At the HSE06 on r2SCAN+rVV10 geometries level, the polar Pca2₁ phase of Hf0.75Zr0.25O2 with 6.25 cat.% Si (stress-free, one Hf23Zr7Si2O64 SQS, homogeneous ferroelectric reversal along the tetragonal-mediated path) (remark: not checked against measurements; the path passes a structure below both polar states; the tetragonal structure is distorted) shows a switching barrier of 14.2 meV per formula unit. According to r2SCAN, GaN (wurtzite), In content 8.33% of cation sites ((0001) film, equibiaxial strain +1%, one SQS realization (Ga44In4N48), lowest unconstrained path found for polarization switching in 48 f.u.) (remark: not checked against measurements) has a switching barrier of 106.4 meV per formula unit.